First-principles data

## regular Si–Si bond with a single additional H atom, near the SiO2/unstrained Si0.25Ge0.75(001) interface, 0.7 Å from interface 2 on the Si0.25Ge0.75 side
hybrid DFT (HSE06) results
remark: one site in one model; a metastable level; the passivant doesn't stay bonded at the defect; the defect moves or rebonds away from this site; its rebonding leaves an atom further out short of a bond; this method missed its lab check
Fermi level position above the Si0.25Ge0.75 VBM where the stable charge state changes between 0 and -1: 0.31 eV